DFT (r2SCAN) gives one N atom replacing one O atom in a-InGaZnO<sub>4</sub> cooled at a rate of 270 K ps⁻¹ (O site originally coordinated by Ga (1.82 Å) and two In (2.14 and 2.32 Å)) (remark: a learned potential made the glass; not checked against measurements, and a related check on crystals missed; one site in one model) a reaction energy of filling the O vacancy (negative if favourable) (from ½N2, charge 0 when empty and -1 when filled, Fermi level at the conduction band minimum) of 0.41 eV and a reaction energy of filling the O vacancy (negative if favourable) (from ½N2, charge +2 when empty and -1 when filled, Fermi level at the conduction band minimum) of 0.85 eV.

HSE06 (relaxed in HSE06) predicts that the N dopant at the O site of amorphous Ga-Zn-O with cation ratio Ga:Zn = 1:1 (site: O, original bonds: O–Ga 1.88 Å, O–Ga 1.88 Å, O–Ga 1.97 Å) (remark: a learned potential made the glass; not checked against measurements, and a related check on crystals missed; one site in one model) has a reaction energy of filling the O vacancy (negative if favourable) (from ½N2, charge 0 when empty and -1 when filled, Fermi level at the conduction band minimum) of -1.31 eV and a reaction energy of filling the O vacancy (negative if favourable) (from ½N2, charge +2 when empty and -1 when filled, Fermi level at the conduction band minimum) of -2.36 eV.

DFT (r2SCAN) gives the F dopant at the O site of amorphous In-Ga-O with cation ratio In:Ga = 1:5 (at an O site with original bond lengths of 1.84 and 1.87 Å (Ga–O) and 2.09 Å (In–O)) (remark: a learned potential made the glass; not checked against measurements; one site in one model; includes a lasting rearrangement of the glass) a reaction energy of filling the O vacancy (negative if favourable) (from ½F2, charge 0 when empty and +1 when filled, Fermi level at the conduction band minimum) of -4.51 eV and a reaction energy of filling the O vacancy (negative if favourable) (from ½F2, charge +2 when empty and +1 when filled, Fermi level at the conduction band minimum) of -5.37 eV.

HISS predicts that the Cl dopant at the O site of amorphous In-Zn-O with cation ratio In:Zn = 5:1 (O site originally coordinated by Zn (1.90 Å) and two In (2.09 and 2.22 Å)) (remark: a learned potential made the glass; not checked against measurements; one site in one model) has a reaction energy of filling the O vacancy (negative if favourable) (from ½Cl2, charge 0 when empty and +1 when filled, Fermi level at the conduction band minimum) of -4.06 eV and a reaction energy of filling the O vacancy (negative if favourable) (from ½Cl2, charge +2 when empty and +1 when filled, Fermi level at the conduction band minimum) of -1.27 eV.

DFT (r2SCAN) gives a single Cl-for-O substitution in amorphous-phase In<sub>2</sub>O<sub>3</sub> (at an O position whose bonds to In were 2.09, 2.14, 2.21 and 2.27 Å long before the defect was created) (remark: a learned potential made the glass; not checked against measurements; one site in one model; a lower form of another sort isn't counted) a reaction energy of filling the O vacancy (negative if favourable) (from ½Cl2, charge 0 when empty and +1 when filled, Fermi level at the conduction band minimum) of -1.89 eV and a reaction energy of filling the O vacancy (negative if favourable) (from ½Cl2, charge +2 when empty and +1 when filled, Fermi level at the conduction band minimum) of -1.03 eV.